First-principles data

With GGA-PBEsol, we obtain for Rh substituting for Ti in α-Ti (space group P63/mmc) (1 in 36) a density of states within about 0.4 eV of the Fermi level of 1.310 states/eV per atom.
With BEEF-vdW, we obtain for the Fe-Pt-Ni compound Fe6Pt5Ni (space group Immm) a density of states within about 0.4 eV of the Fermi level of 0.728 states/eV per atom, a spin polarisation near the Fermi level of -38.70 % and a largest spin moment on one atom of 2.844 μB.
Calculations on As incorporated on the S sublattice (site 2 of 5) in W2NbS5Te (space group Cm) (As doping level: 6.67%) with r2SCAN+D3(BJ) yield a density of states within about 0.4 eV of the Fermi level of 0.435 states/eV per atom.
Calculations on a neutral Pd vacancy (site 1 of 2) in Pd2Ni12Ge7 (space group P-6) (42-atom cell) with GGA-PBEsol yield a density of states within about 0.4 eV of the Fermi level of 0.503 states/eV per atom.
Calculations on Cd substituting for Al in Ta4AlC3 (space group P63/mmc) (25% Cd) with OFR2 yield a density of states within about 0.4 eV of the Fermi level of 0.291 states/eV per atom.
Calculations on Ni2FeGeO6 (space group R3) with GGA-PBEsol yield a density of states within about 0.4 eV of the Fermi level of 0.403 states/eV per atom, a spin polarisation near the Fermi level of -35.37 % and a largest spin moment on one atom of 3.686 μB.
With HSE, we obtain for Fe incorporated on the Rh sublattice in Zr-Rh-Pt compound Zr5Rh2Pt (space group Fmmm) (1 out of 8) a density of states within about 0.4 eV of the Fermi level of 0.761 states/eV per atom.
With HSE, we obtain for Zn incorporated on the Nb sublattice (12-fold site) in Nb3B2 (niobium boride) (space group P4/mbm) (1 out of 18) a density of states within about 0.4 eV of the Fermi level of 0.251 states/eV per atom.
Calculations on Nb3Rh (space group Pm-3n) with LDA yield a density of states within about 0.4 eV of the Fermi level of 0.935 states/eV per atom.
With mBEEF, we obtain for a neutral interstitial B atom in Mg-Ag-Sn compound MgAgSn (space group I4/mmm) (30-atom supercell) a density of states within about 0.4 eV of the Fermi level of 0.350 states/eV per atom.
Calculations on In substituting for Ag in Mg13Ag2 (space group P-1) (1 in 6) with HSE03 yield a density of states within about 0.4 eV of the Fermi level of 0.331 states/eV per atom.
With r²SCAN, we obtain for the Hf-Ru-Rh compound Hf4RuRh (space group P4/mmm) a density of states within about 0.4 eV of the Fermi level of 0.820 states/eV per atom.
With GGA-PBEsol, we obtain for Na incorporated on the Sr sublattice in Sr-Mg-In-Sn compound SrMg2InSn (space group I4mm) (1 out of 9) a density of states within about 0.4 eV of the Fermi level of 0.280 states/eV per atom.
Calculations on a neutral vacancy on the Ti sublattice (site 1 of 3) in Hf-Ti-Ga compound HfTi5Ga6 (space group Immm) (36-atom supercell) with r²SCAN yield a density of states within about 0.4 eV of the Fermi level of 0.663 states/eV per atom.
With GGA-PBEsol, we obtain for the Sc-Co-Au compound Sc5Co2Au (space group Fmmm) a density of states within about 0.4 eV of the Fermi level of 1.031 states/eV per atom.
Calculations on a neutral O interstitial in SrCuTeO6 (space group P312) (27-atom cell) with GGA-PBEsol yield a density of states within about 0.4 eV of the Fermi level of 0.361 states/eV per atom, a spin polarisation near the Fermi level of 9.04 %, a net spin moment of the cell of 1.531 μB and a largest spin moment on one atom of 0.468 μB.